Computed values

- Te in Al at 600 K: r²SCAN grain-boundary segregation free energy ΔG_seg -1.05 eV, segregation energy at the most favourable site -1.28 eV, volume change per dissolved impurity atom 14.3 Å³
- P6_3/mmc Zr3Al3C5(0001)/Fm-3m LiI(100) stack: r²SCAN+rVV10 (remark: this method failed a lab check: work of separation) work of separation 0.445 J m-2
- Fm-3m MgO(100)/Fm-3m GeTe(100), fit 2: r²SCAN+rVV10 with HSE06 band edges valence band offset ΔEv (positive if lower in GeTe) -2.17 eV, conduction band offset ΔEc (positive if lower in GeTe) 4.24 eV
- In0.0625Ga0.9375As0.5625Sb0.4375/Al0.6875Ga0.3125As0.5625Sb0.4375 on InP(001): HSE06 + spin-orbit coupling conduction band offset ΔEc (positive if lower in In0.0625Ga0.9375As0.5625Sb0.4375) 0.542 eV, valence band offset ΔEv (positive if lower in Al0.6875Ga0.3125As0.5625Sb0.4375) 0.336 eV, calculated Eg(In0.0625Ga0.9375As0.5625Sb0.4375) 0.648 eV, calculated Eg(Al0.6875Ga0.3125As0.5625Sb0.4375) 1.53 eV
- F-43m GaN(100)/P4/nmm BaHBr(001): r²SCAN+rVV10 with HSE06 band edges valence band offset ΔEv (positive if lower in BaHBr) -0.272 eV, conduction band offset ΔEc (positive if lower in BaHBr) -1.35 eV
- CuPd(110) on LiTaO3(10−10) (lithium niobate structure): r²SCAN+rVV10 (remark: this method failed a lab check: a work of adhesion's change between two substrates) work of separation 1.17 J m-2, work of adhesion Wad (at most 2γ_metal) 1.17 J m-2, θc 114 degrees
- Fm-3m MgS(100)/I4mm Pb2ZrTiO6(110) [perovskite (100)] stack: r²SCAN+rVV10 work of separation 0.783 J m-2, closest atomic contact across the interface 2.10 Å, interface dipole 0.291 eV
- amorphous B2O3 on GaN: r²SCAN with hybrid band edges (remark: a learned potential made the glass) hole injection barrier 2.54 eV